Compound; Symmetry; Method; Result
tetragonal La2NiGaSb4; P-4m2, No. 115; DFT-r2SCAN; volume per atom 25.5 Å³/atom
tetragonal LaAu2Si2; I4/mmm, No. 139; MS2; density of states within about 0.2 eV of the Fermi energy 0.265 states/eV per atom